DFT results

clean TiN(100), reaction C8H17S* → C8H16 + SH* at a full inhibitor layer of 1-octanethiol (bound by OctSH → C8H17S* + ½ H2; 5.6 per nm²), A = 1.78 nm² per cell; r2SCAN+rVV10; length of the new H-S bond in the product: 1.35 Å
bare W(110) slab, reaction C4H4N* + H2 → pyrrole + H* at a full inhibitor layer of pyrrole (bound by pyrrole → C4H4N* + ½ H2; 4.7 per nm²), A = 1.48 nm² per cell; r2SCAN+rVV10 (remark: this method missed its lab check on layers' densities and losses); reaction energy before product desorption, relative to the separated reactants: -1.40 eV; E(separated products) − E(separated reactants): 0.14 eV; gaseous product desorption energy: 1.54 eV
bare Cu(111), inhibitor layer of dichlorodimethylsilane (bound by SiMe2Cl2 → SiC2H6Cl* + Cl*), 1.48 nm² cell; r2SCAN+rVV10 (remark: this method missed its lab check on layers' densities and losses; this layer may not form); reaction energy per additional molecule on increasing the coverage from 0 to 0.7 nm⁻²: -1.19 eV
bare Ru(0001), reaction Hf(NMe2)4 → Hf(NMe2)3* + NMe2* (Hf(NMe2)4 = tetrakis(dimethylamido)hafnium) at a full inhibitor layer of diethyl disulfide (bound by Et2S2 → 2 C2H5S*; 2.5 per nm²), 1.57 nm² cell, gas at 10 Pa; transition-state theory on r2SCAN+rVV10 (remark: not checked against measurements; the inhibitors move aside, over an unknown barrier; with estimated vibrations); log10(A / s⁻¹) for the reaction from the adsorbed state at 250 °C: 8.6; log10 of the forward rate constant from the adsorbed state (s⁻¹) at 250 °C: -14.9
unpassivated a-HfO2 slab without adsorbates, reaction Ru(tmm)(CO)3 → RuC7H6O3* (in which its C bonds to the surface's O; Ru(tmm)(CO)3 = tricarbonyl(trimethylenemethane)ruthenium), 1.19 nm² slab cell, gas phase at 10 Pa; transition-state theory on rev-vdW-DF2//r2SCAN+rVV10 (remark: this method missed its lab check on sticking probabilities; one patch of a glass that a learned potential made; the adsorbed molecule has a nearly broken bond); Arrhenius activation energy of the reaction from the adsorbed state at 250 °C: 0.24 eV; log10 of the forward rate constant from the adsorbed state (s⁻¹) at 250 °C: 10.3; lg(r_f / s⁻¹) per site, reverse reaction excluded, T = 250 °C: 3.2
OH-terminated amorphous SiO2 (4.1 OH nm⁻²), reaction O-H* + Cu(dmap)2 → O-Cu(dmap)* + Hdmap (Cu(dmap)2 = bis(1-dimethylamino-2-propoxo)copper), A = 1.45 nm² per cell; optB88-vdW//r2SCAN+rVV10 (remark: not checked against measurements; one patch of a glass that a learned potential made; the slab has a lower form); reaction energy before product desorption, relative to the separated reactants: -1.97 eV; E(separated products) − E(separated reactants): -0.88 eV; gaseous product desorption energy: 1.08 eV